First-principles data

An ordered monolayer of the amine C18H39N (R-NH2 → RNH2*, R = octadecyl) on pristine (111) facet of Ag (coverage 3.97 molecules nm⁻², 2 per surface cell) was studied in optB88-vdW on rev-vdW-DF2 geometries (remark: not checked against measurements; not every molecule is bonded to the surface), where its average reaction energy per adsorbate (uncoated surface and gas as reference, negative = favourable) equals -2.58 eV.